Formula	Case	Method	Remark	Activation barrier from reactants adsorbed at infinite separation [eV]
elementary step NH3* + F* ⟶ NH2* + HF* on F-precovered Ru(0001) at 11.8 F per nm²	1.02 nm² cell	RPBE//rev-vdW-DF2	-	1.58
*CHC(O)CCHO + *O → *CC(O)CCHO + *OH on Ir(100)	-	optB88-vdW//rev-vdW-DF2	the same calculation in rev-vdW-DF2 missed its lab check; a lower minimum lies just before the saddle	0.78
elementary step cyclo[C(O)CCH2CHCHCCHCH]* + O* -> cyclo[C(O)CCHCHCHCCHCH]* + OH* on the Rh(100) surface	-	RPBE//rev-vdW-DF2	-	0.84